DFT results

[DFT-r2SCAN] Sr₂LaPtO₆ in Fm-3m: 5d orbital population per La atom (occupied states) = 1.5, barycentre of the filled part of the La 5d band referenced to the Fermi energy = -3.09 eV, 4f orbital population per La atom (occupied states) = 0.3, barycentre of the filled part of the La 4f band referenced to the Fermi energy = -2.06 eV, 5d orbital population per Pt atom (occupied states) = 7.2, barycentre of the filled part of the Pt 5d band referenced to the Fermi energy = -4.39 eV
[DFT-r2SCAN] Dy₅NiPb₃ in P6₃/mcm: 6p orbital population per Pb atom (occupied states) = 3.1, barycentre of the filled part of the Pb 6p band referenced to the Fermi energy = -2.14 eV
[r2SCAN+U] U₂NpO₆ in P-3m1: 5f orbital population per Np atom (occupied states) = 3.7, mean energy of the filled neptunium 5f states measured from the valence band edge = -1.91 eV, 2p orbital population per O atom (occupied states) = 4.7, mean energy of the filled oxygen 2p states measured from the valence band edge = -4.33 eV
[DFT-r2SCAN] Sr₅Ir₃O₁₂ in P-62m: 5d orbital population per Ir atom (occupied states) = 6.5, barycentre of the filled part of the Ir 5d band referenced to the Fermi energy = -4.19 eV, 2p orbital population per O atom (occupied states) = 5.0, barycentre of the filled part of the O 2p band referenced to the Fermi energy = -3.87 eV
[DFT-r2SCAN] LaAgOS in Pcca: 2p orbital population per O atom (occupied states) = 4.7, mean energy of the filled oxygen 2p states measured from the valence band edge = -2.42 eV, 3p orbital population per S atom (occupied states) = 4.8, mean energy of the filled sulfur 3p states measured from the valence band edge = -2.03 eV
[DFT-r2SCAN] TbWC₂ in Pnma: 5d orbital population per Tb atom (occupied states) = 2.1, 5d orbital population per W atom (occupied states) = 4.5, 2p orbital population per C atom (occupied states) = 3.2, barycentre of the filled part of the C 2p band referenced to the Fermi energy = -3.61 eV
[r2SCAN+U+rVV10] FeRu2(CO)6Cl6·8H2O in P-1: 3d orbital population per Fe atom (occupied states) = 6.2, mean energy of the filled iron 3d states measured from the valence band edge = -3.01 eV, 4d orbital population per Ru atom (occupied states) = 6.8, mean energy of the filled ruthenium 4d states measured from the valence band edge = -4.40 eV, 1s orbital population per H atom (occupied states) = 0.4, mean energy of the filled hydrogen 1s states measured from the valence band edge = -8.70 eV
[DFT-r2SCAN] Sc₁₂Pt₆In in Im-3: 3d orbital population per Sc atom (occupied states) = 1.8, barycentre of the filled part of the Sc 3d band referenced to the Fermi energy = -1.79 eV, 5d orbital population per Pt atom (occupied states) = 9.0, barycentre of the filled part of the Pt 5d band referenced to the Fermi energy = -3.83 eV, 5s orbital population per In atom (occupied states) = 1.3, barycentre of the filled part of the In 5s band referenced to the Fermi energy = -5.85 eV